According to r2SCANh, FeAsO4 in Cmcm has a theoretical lowest direct bandgap of 2.98 eV and a D_calc of 4.66 g/cm³. Experimentally, FeAsO4 (monoclinic, P21/c) has a density of 4.32 g/cm³ (single crystal, specific gravity).

According to r2SCAN, CoNiTi2 in Fm-3m, #225 has a D_calc of 6.61 g/cm³, a decomposition energy (negative if stable) of 49 meV/atom, a cohesion energy of 5.04 eV/atom and a density of states at the Fermi level of 0.79 per eV per atom.

At the r2SCAN level, Pd2ZnAl in Fm-3m shows a cell volume per atom of 14.0 A^3/atom.

According to PBE, AlHfNi in P-62m, #189 has a cell volume per atom of 15.8 A^3/atom.